SevenNet-0 (machine-learned potential) predicts that trigonal Hf6CN2 in P-31m (biaxial ε∥ = -1%, (10-10) plane) has a strain-induced change in total energy of 2.885 meV per atom and an average in-plane normal stress (+ tensile, − compressive) of -2.971 GPa.
PBEsol predicts that orthorhombic Nb5Pb in Cmmm (+1% biaxial (010) strain at constant perpendicular cell length) has an electronic density of states near the Fermi level (within about 0.2 eV) of 0.853 states/eV per atom, a strain-induced change in total energy of 4.243 meV per atom and an average in-plane normal stress (+ tensile, − compressive) of 3.565 GPa.
HSE06 gives monoclinic Ti2NbMoSe8 in Cm (biaxial ε∥ = +0.5%, (100) plane) a magnetic moment of 0.09 Bohr magnetons per atom.
PBEsol predicts that tetragonal GaAl4P2As3 in I-4m2 (remark: without LO-TO splitting) has a highest Γ-point phonon frequency of 428 1/cm.
mBJ predicts that orthorhombic In2AlSb3 in Imm2 has a calculated direct band gap of 0.824 eV.
optB88-vdW predicts that cubic SrC6 in Pm-3m (remark: doubtful) has an electronic density of states near the Fermi level (within about 0.2 eV) of 0.350 states/eV per atom.
r2SCAN gives monoclinic NiAgF4 in C2/m (constrained to the PdAgF4 lattice) a spin polarization near the Fermi level of 70.07 % and a maximum atom-resolved spin moment of 1.530 μ_B.
PBEsol gives hexagonal In2SbAs in P-6m2 an electronic density of states near the Fermi level (within about 0.4 eV) of 0.452 states/eV per atom.
rVV10 predicts that triclinic C6H8Tl2O4 in P-1 has a ΔEf of -0.38 eV/atom.
PBEsol+DMFT predicts that tetragonal Ba2Cu2MnO2Se2 in I4/mmm has a largest persistent d-electron local moment in the paramagnet of 4.658 μ_B and a max. instantaneous d moment of 4.692 μ_B.
MACE-MPA-0 (machine-learned potential) gives Zr4PbC2Se in P-6m2 a Hill shear modulus of 69.20 GPa, a Young's modulus (Voigt–Reuss–Hill average) of 175.9 GPa, an elastic modulus C11 of 233.9 GPa, an elastic modulus C12 of 78.88 GPa, an elastic modulus C13 of 78.52 GPa and an elastic modulus C33 of 214.4 GPa.
PBEsol predicts that In3Al2P4Sb in R3m has a cell volume per atom of 25.1 Å^3/atom.
HSE06 gives monoclinic MgZn3Se4 in C2/m a cell volume per atom of 19.6 Å^3/atom.
r2SCAN predicts that rhombohedral ZrNbO4 in R-3m has a lattice parameter a of 3.565 Å, a unit cell dimension c of 17.39 Å, a density ρ of 6.456 g/cm3, an avg. NN distance rNN of 2.161 Å, a shortest bond length from O to its first coordination sphere of 2.147 Å and a maximum first-shell O–neighbour separation r_max of 2.530 Å.
PBEsol gives trigonal RbLiIrF6 in P312 an elastic modulus C44 of 12.98 GPa, a maximum atom-resolved spin moment of 0.557 μ_B, a νH of 0.330, a longitudinal sound speed in the polycrystalline material of 2.993 km s⁻¹, a S-wave velocity of the polycrystalline material of 1.508 km s⁻¹ and a Debye temperature from elastic constants of 197.6 K.
SOGGA gives rhombohedral Sc2Al3BN6 in R3 an electron effective mass m* of 2.03 mₑ.
LDA gives SiSSe in P21/c (-1% uniaxial strain along [001]) (remark: doubtful) a hole eff. mass (directional harmonic avg.) of 1.799 mₑ.
PET-OMAD-S (machine-learned potential) predicts that tetragonal MgPt4Zn3 in I4/mmm has a lowest zone-centre optic mode frequency (negative when imaginary) of 74.67 1/cm.
HISS gives cubic TaIrCo4 in F-43m (+1.5% biaxial (001) strain at constant perpendicular cell length) a magnetic moment of 1.26 Bohr magnetons per atom.
r2SCAN+D3(BJ) predicts that C6H12Se2 in P-1 has a cell volume per atom of 10.3 Å^3/atom.
HSE06+BSE gives monoclinic NaGaCl3Br in Cm (Cm site ordering, fraction of unlike pairs = 44%) a binding energy of the lowest zero-momentum exciton of 1.624 eV, an optical gap (lowest bright exciton) of 4.175 eV and a refractive index at λ = 589 nm from the Bethe–Salpeter equation of 1.833.
MACE-MPA-0 (machine-learned potential) predicts that tetragonal ZrHfMoN3 in I4mm has a compression modulus of 289 GPa.
r2SCAN predicts that monoclinic LaGaTeSe in Pm has a ΔEf of -1.42 eV/atom.
r2SCAN gives Rh5Cu2 in Immm a lattice parameter a of 2.685 Å, a cell parameter along the b axis of 3.726 Å, a unit cell dimension c of 18.46 Å, a density ρ of 11.54 g/cm3, an avg. NN distance rNN of 2.627 Å and a shortest bond length from Rh to its first coordination sphere of 2.622 Å.